- Cd₃ZnSTe₃ (Amm2), neutral Zn_{S} center, 32-atom cell, from the pure elements: DFT (LDA) (remark: doubtful: it includes the strain energy of another functional's geometry) defect formation energy 3.08 eV
- InGa₆AsSb₆ (P1), neutral V_{Ga} center (site 3 of 6), 42-atom cell, from the pure elements: PET-OMat-S (machine-learned potential) defect formation energy 2.20 eV
- La2ScAg (P4mm), neutral Ag vacancy, 32-atom cell, from the pure elements: DFT (PBEsol) defect formation energy 1.29 eV
- AuGa5Te8 (C2), neutral Ga interstitial, 56-atom cell, from the pure elements: hybrid DFT (HSE06) (remark: doubtful: it includes the strain energy of another functional's geometry) defect formation energy 1.48 eV
- VTiTaC₃ (P3m1), neutral Vac_{Ti} center, 24-atom cell, from the pure elements: r2SCAN+rVV10 defect formation energy 6.99 eV
- Ca₅TaN₄F₂ (Amm2), neutral V_{N} center (4-fold site), 36-atom cell, from the pure elements: DFT (PBEsol) (remark: doubtful: the cell isn't fully relaxed) defect formation energy 3.32 eV
- ScNi₄As₂ (P4₂/mnm), neutral V_{As} center, 28-atom cell, from the pure elements: hybrid DFT (HSE06) (remark: doubtful: it includes the strain energy of another functional's geometry) defect formation energy 3.19 eV
- RuI3 (P63/mcm), neutral I interstitial, 24-atom cell, I-rich: MACE-MPA-0 (machine-learned potential) (remark: doubtful: it includes the strain energy of another functional's geometry) defect formation energy 1.79 eV